DFT results

compound; symmetry; case; theory; remark; result; measured
InGaZnO4 (R3m) with Si on 25% of the In sites (3.1×10²¹ cm⁻³); -; crystal with Ga and Zn in separate layers, periodic array of neutral dopants, at the undoped r2SCAN lattice, no spin-orbit coupling; TASK on r2SCAN geometries; not checked against measurements; number of conduction electrons per impurity atom 1; -
splitting of adsorbed SiHCl into adsorbed SiCl and one hydrogen adatom on the silicon-terminated (210) face of HfSi (axis lengths b < c < a); -; -; harmonic transition-state theory on rev-vdW-DF2; this method missed its lab check on barriers; "log10 of the forward rate coefficient in s⁻¹ at 200 °C 9.0; log10 of the forward rate coefficient in s⁻¹ at 300 °C 9.8; log10 of the forward rate coefficient in s⁻¹ at 400 °C 10.3; log10 of the reverse rate constant in s⁻¹ at 300 °C, per site at unit coverages 11.3"; -
free-standing rutile (P42/mnm) TiO₂(101) slab with 6 cation layers; -; 2×1 slab model with a 50 Å² cross section, 7 H₂O added to each of its two faces; r2SCAN+rVV10; "not checked against measurements; some molecules are loosely bound and turn easily; sensitive to the arrangement of H"; "cation layer 1–2 spacing (numbering from the higher-E_vac side) 2.457 Å; cation layer 2–3 spacing (numbering from the higher-E_vac side) 2.502 Å; cation layer 3–4 spacing (numbering from the higher-E_vac side) 2.467 Å; cation layer 4–5 spacing (numbering from the higher-E_vac side) 2.499 Å; cation layer 5–6 spacing (numbering from the higher-E_vac side) 2.458 Å"; -
gas-phase dissociative electron attachment e⁻ + MeNH2 → NHMe⁻ + H; -; parent molecule: methylamine; ωB97M-V//ωB97X-D3(BJ); not checked against measurements; thermodynamic threshold (T = 0 K) 3.80 eV; -
amorphous gallium zinc oxide (2:1 Ga:Zn) with one O replaced by F; -; O site originally coordinated by two Ga at 1.80 and 1.84 Å and one Zn at 2.13 Å; r2SCAN; "a learned potential made the glass; not checked against measurements; one site in one model; the ion has left its site, so it's more like an interstitial near a neutral vacancy"; trap depth Ec − Et (1+/1−) -0.39 eV; -
gaseous HfFCl2; -; name: dichlorofluorohafnium; binary-encounter-Bethe (BEB) theory on Hartree-Fock orbitals with an ωB97M-V threshold; "not checked against measurements; Hartree-Fock's electronic state may differ from DFT's"; "electron-impact TICS at 70 eV 10.7 Å²; electron-impact TICS at 100 eV 10.4 Å²; electron-impact TICS at 200 eV 8.40 Å²; electron-impact TICS at 500 eV 5.00 Å²; electron-impact TICS at 1000 eV 3.05 Å²"; -
polycrystalline bcc W interconnect line with a 1 nm nonconducting liner; -; trench twice as deep as wide, 295 K, diffuse walls, grain length a third of the conductor's width; LAK + a Boltzmann-Landauer line model; "not checked against measurements; some of the line model's inputs missed their lab checks"; unit-length resistance of the line at a trench width of 12 nm 2970 Ω/μm; -
a-In-Ga-O (cation ratio In:Ga = 1:1); -; "In atom (bonded to 5 O; 3.92 Å from the defect) at an O vacancy holding one H (charge +1; as H on metal; the missing O was bonded to 1 In and 3 Ga; nearest metals Ga at 1.8 Å, In at 2.0 Å, Ga at 2.5 Å, Ga at 2.7 Å and Ga at 3.0 Å)"; HSE06 on r2SCAN geometries; "such values missed their lab check, which had only other elements; a learned potential made the glass"; ¹¹⁵In NQCC (C_Q) 331 MHz; -
a 6-atom Ni cluster on Ag(111); -; lowest form found, unreacted with the surface; r2SCAN+rVV10; this method missed its lab check; "Eb/n relative to isolated adatoms (positive = attractive) 0.87 eV; E_(N−1) + E1 − EN (adsorbed clusters and isolated adatom) 1.06 eV; formation energy per atom with respect to bulk metal 1.37 eV; binding energy per atom relative to free atoms (positive = bound) 3.48 eV; binding energy relative to separate adsorbed clusters of 4 and 2 atoms (positive if bound) 1.85 eV; binding energy relative to separate adsorbed clusters of 3 and 3 atoms (positive if bound) 1.57 eV"; -
the gas-phase dissociative ionization e⁻ + PhSH → C6H5S (SMILES [S]c1ccccc1) + H⁺ + 2 e⁻; -; parent molecule: benzenethiol; B2GP-PLYP-D3(BJ)//ωB97X-D3(BJ); not checked against measurements; thermodynamic threshold (T = 0 K) 16.94 eV; -
clean germanium (001) surface with a 2×1 reconstruction; -; reaction PH3(g) → PH2* + H* (dissociative adsorption) at neighbouring atoms of two dimers in one row (bare Ge and bare Ge), slab model with a 2.56 nm² lateral cell; r2SCAN+rVV10; this method missed its lab check on barriers; "activation energy from the adsorbed state 0.63 eV; saddle-point energy relative to the separated reactants -0.41 eV; reverse activation energy 0.94 eV"; -
reaction Cu(cyclo[CH2CH2CHCHCH2CHCHCH])(hfac)* → Cu(hfac)* + cyclo[CH2CH2CHCHCH2CHCHCH]* on Al-terminated θ-CuAl2(001); -; hfac: hexafluoroacetylacetonate; rev-vdW-DF2; "this method puts whole depositions too far uphill; a pose with a barely broken bond is lower"; reaction energy relative to isolated adsorbed species, without coadsorbate interactions -0.82 eV; -
Mo segregated at the Σ7 (321)[1̄11] symmetric tilt grain boundary in fcc Rh; -; 1 solute atom per 0.81 nm²; r2SCAN; this method missed its lab check; segregation energy at the most stable site, relative to a substitutional site in bulk Rh (negative = favorable segregation) -0.02 eV; -
ferroelectric orthorhombic hafnium oxide; -; H–F complex (Hᵢ–F(O)), charge-state-specific ground-state geometry; r2SCAN; "the pair may not be bound; not checked against measurements"; "relaxation volume in charge state +2 with the Fermi level at the valence band maximum 2.8 Å^3; relaxation volume for q = +2, EF at the CBM 6.4 Å^3; formation energy shift per percent of tensile biaxial (001) strain, q = +2, at EF = EV -49 meV/%; strain derivative of the defect formation energy under uniaxial tension along [100], charge state +2, Fermi level at the VBM -55 meV/%"; -
beta-gallium oxide; -; substitutional La impurity at the Ga site (LaGa), neutral defect on the octahedrally coordinated Ga site, orientation-averaged; HSE06 (partly with r2SCAN force constants) + T-matrix and Boltzmann transport; the same calculation in r2SCAN missed its lab check; "critical defect density nc for a 10% loss of lattice thermal conductivity (LTC) at 300 K 2e+19 cm^-3; critical defect density nc for a 50% loss of lattice thermal conductivity (LTC) at 300 K 3.6e+20 cm^-3"; -
amorphous InGaZnO₄; -; "O atom (bonded to 3 Ga; 2.63 Å from the defect) at an O vacancy holding one H (charge +1; as H on metal; the missing O was bonded to 1 Ga and 2 Zn; nearest metals Ga at 1.7 Å, Zn at 2.2 Å, Zn at 2.3 Å, Ga at 3.2 Å and Ga at 3.4 Å)"; r2SCAN; "not checked against measurements; a learned potential made the glass; without the cell's charged background, about 0.2 eV higher per unit of positive charge; with the core hole its sign may differ"; "initial-state contribution to the O 1s binding energy shift from the average over O atoms in the defect-free film 0.26 eV; initial-state ΔBE(O 1s) vs. the same atom without the defect -0.04 eV"; -
a-SiO₂ with OH:Si = 1:6 (Si₃₆O₇₅H₆ cell); -; reaction Si-OH + HF → Si-F + H2O of one molecule with one Si-OH bond, scission of one typical 1.61 Å bond, first shell of attacked Si: 4 O, of departing O: 1 H + 1 Si, O-centered angle involving this bond 119°; PBE0-D3(BJ) on r2SCAN+rVV10 geometries; "not checked against measurements; the glass is a bond-switching model"; pre-reactive complex energy relative to the separated reactants (free molecule and empty glass) -0.36 eV; -
gas-phase reaction GeMe3(GeH3) → GeMe3 + GeH3; -; -; a collision-limit estimate on CCSD(T)//PBE0-D3(BJ); not checked against measurements; "upper-limit estimate of log10(k∞ / s⁻¹) at T = 200 °C -14.9; upper-limit estimate of log10(k∞ / s⁻¹) at T = 300 °C -9.1; upper-limit estimate of log10(k∞ / s⁻¹) at T = 400 °C -5.0"; -
NbAs (niobium arsenide); I4₁md; unsupported (001) film with a thickness of 0.59 nm, made, 4 atomic layers thick, inequivalent surfaces, Nb-terminated top covered by an ordered fluorine overlayer at 8.3 atoms nm⁻², T = 300 K, current ∥ the less conductive in-plane ⟨100⟩ axis; r2SCAN; "not checked against measurements; magnetic here, unlike the bulk, perhaps spuriously; functionals differ widely on its moments"; "width-normalized ballistic conductance 1.81 G₀/nm; ballistic electrical conductance divided by cross-section area 0.238 ×10¹⁵ S/m²; conductance per unit cross section relative to bulk in the ballistic limit 4.72; fraction of bulk conductivity at the same constant scattering time 2.84; G↑/(G↑ + G↓) in the ballistic limit (↑ = majority spin) 32 %; ballistic conductance normalised by that of the bare film for the same transport direction 0.662"; -
gas-phase dissociative ionization e⁻ + GeMe2(CF3) → GeMe2 + CF3⁺ + 2 e⁻; -; -; PBE0-D3(BJ)//ωB97X-D3(BJ); "not checked against measurements; a structure keeps a stray imaginary mode"; thermodynamic threshold (T = 0 K) 11.18 eV; -
H/Si(111) (initially one H atop each surface Si) with 7.8 × 10¹⁴ cm⁻² of the H replaced by F; -; recoil ejection of F from the surface, PKA: outermost F with 1 F–Si bond to the surface, direction: outward normal, cell: 1.15 nm², temperature: 0 K; r2SCAN+rVV10 on r2SCAN geometries; the same calculation in r2SCAN missed its lab check on differences between elements' cohesive energies; energy required to fully detach neutral F without re-optimisation of any atomic positions 5.77 eV; -
Ta(NH)Cl₂* → Ta(NH)Cl* + Cl* on the N-terminated ε-TaN(101̄1) surface; -; -; rev-vdW-DF2; this method puts whole depositions too far uphill; reaction energy relative to isolated adsorbed species, without coadsorbate interactions -0.12 eV; -
phosphorus at the coincidence-lattice interface of molybdenum (110) with the tantalum-terminated (0001) face of WC-type TaN; -; A = 1.05 nm² per solute, coincidence lattice of 15:14 surface meshes, azimuthal rotation 0.4°, TaN strained by 1.4% and -0.7%; r2SCAN; "not checked against measurements; an idealized interface, with no sites tried inside the TaN; the host has moments that may be an artifact"; free-surface segregation energy of a substitutional solute in molybdenum, segregated to the Mo fracture surface (negative if bound) -2.48 eV; -
AlN (wurtzite), Zn content 12.5% and W content 4.17% of cation sites; -; zero stress, one Al₄₀Zn₆W₂N₄₈ special quasirandom structure (SQS); PBEsol; the same calculation in r2SCAN+rVV10 missed its lab check; square of the thickness-mode electromechanical coupling factor kt 8.0 %; -
hydroxylated monoclinic ZrO2(-111), with 4.5 bridging OH per nm²; -; "reaction Ru(tmm)(CO)3 → Ru(tmm)(CO)2* + CO (Ru(tmm)(CO)3 = tricarbonyl(trimethylenemethane)ruthenium) at a full inhibitor layer of trimethoxy(propyl)silane (bound by Si(nPr)(OMe)3 + H* → SiC5H13O2* + CH4O; 2.3 per nm²), 1.33 nm² cell, gas at 10 Pa"; transition-state theory on ωB97M-V//r2SCAN+rVV10; "not checked against measurements; from a constrained structure, not a true saddle; with estimated vibrations"; base-10 logarithm of the unimolecular rate constant from the adsorbed state in s⁻¹ at 250 °C -40.2; -
Cl on O's site in amorphous In-Ga-Zn oxide (In:Ga:Zn = 1:2:1); -; mean over sites; HISS; "a learned potential made the glass; not checked against measurements; the sites that gave a value needn't be typical"; "O vacancy filling energy relative to ½Cl₂ (q = 0 empty, q = +1 filled, EF at the CBM, negative if exothermic) -1.91 eV; O vacancy filling energy relative to ½Cl₂ (q = +2 empty, q = +1 filled, EF at the CBM, negative if exothermic) -3.05 eV"; -
an isolated pair of neutral H and Cu atoms; -; lowest electronic state found, classical scattering by the repulsive part of the potential, H striking Cu at rest, by laboratory energy; scalar-relativistic r2SCAN; not checked against measurements; "cross-section for nuclear stopping at an energy of 102 eV 2.23 eV Å²; cross-section for nuclear stopping at an energy of 305 eV 3.19 eV Å²; cross-section for nuclear stopping at an energy of 1016 eV 3.90 eV Å²; cross-section for nuclear stopping at an energy of 3048 eV 3.55 eV Å²"; -
Al₂Lu; Fd3̄m; Lu monovacancy (VLu); r2SCAN; this method missed its lab check on diffusion in compounds; "diffusion barrier 0.92 eV; activation energy for diffusion (formation + migration), stoichiometric crystal at 300 °C 2.83 eV"; -
Ru(0001) (clean surface); -; "RuO4 adsorbed on a full inhibitor layer of HCOOH (bound by HCOOH → CHO2* + ½ H2; 7.6 per nm²), less one molecule per cell,, 1.57 nm² slab cell, gas phase at 10 Pa"; transition-state theory on r2SCAN+rVV10; "not checked against measurements; the inhibitors move aside, over an unknown barrier; with estimated vibrations"; log10 of the equilibrium fractional coverage by the intact molecule at 250 °C, ignoring reactions 0.0; -
F in place of one Mo atom 1.4 Å below the Mo(100) surface; -; F relaxes off the site; rev-vdW-DF2; metastable, as a structure with a displaced host atom lies over 1 eV lower; "height h of F above the top atoms of the bare surface -2.62 Å; off-site relaxation distance of fluorine 1.18 Å; shortest d(F–Mo) 2.11 Å; net Bader charge of F -0.79 e; max. host atom displacement 0.71 Å"; -
a-Al₂O₃ with a surface OH coverage of 7.2 per nm²; -; "reaction [C8H17S]* + MoCl5 → Cl* + [C8H17S]MoCl4 at a full inhibitor layer of 1-octanethiol (bound by OctSH + OH* → C8H17S* + H2O; 4.5 per nm²), 1.11 nm² of surface per supercell"; HSE06-D3(BJ)//r2SCAN+rVV10; "not checked against measurements; one patch of a glass that a learned potential made; the slab has a lower form"; reaction energy to the adsorbed products, relative to the separated reactants -1.35 eV; -
TiAl₃ (titanium trialuminide); I4/mmm; -; RPBE on r2SCAN geometries; -; enthalpy of formation -0.39 eV atom⁻¹; TiAl3 (γ, I4/mmm): formation enthalpy -142.3 kJ/mol, or -0.3687 eV/atom